Calculated properties

MgGeN2 (P3m1), -2.25% biaxial strain in the (0001) plane by DFT (PBEsol) (remark: doubtful) -> shortest distance from N to its first shell of neighbours 1.767 Å